Calculated properties

| crystal | system | theory | remark | energy cost of forcing the molecule through the layer, with respect to the gas [eV] |
|---|---|---|---|---|
| Zn(C2H5)2 adsorbed on Mo(110) precovered with 8.0 Cl per nm² | 1.12 nm² cell | optB88-vdW//rev-vdW-DF2 | a rough estimate, and no saddle | 0.16 |
| Si2H6 adsorbed on Si-terminated C54-TiSi2(111) precovered with 3.9 (Cp) per nm² | slab cell with a surface area of 1.82 nm² | optB88-vdW//rev-vdW-DF2 | the layer has a lower arrangement that the search missed; a rough estimate, and no saddle | 0.71 |